Crystal, Space group, Theory, B0 [GPa]
ordered YGaI₂.₅Cl₁.₅, P1, rVV10, 13